Computed values

Compound, Case, Method, Remark, Segregation energy from a substitutional site in bulk Mo (negative if bound) [eV]
"Mo(Sn) Σ3 (111)/[1-10] symmetric tilt grain boundary, bcc Mo host with Sn at the boundary", "solute on the Mo site 1.9 Å away from the interface plane, boundary area of 0.69 nm² per solute atom", r2SCAN, this method missed its lab check, -0.60
silicon segregated at the Mo(001)∥TiN(001) coincidence interface, "solute at an Mo site, 1.7 Å from the interface plane, 0.79 nm² of interface per solute atom, matching 8:9 surface unit cells, rotated 45°, TiN at -0.7% and -0.7% strain", r2SCAN, "not checked against measurements; an idealized interface, with no sites tried inside the TiN", -1.14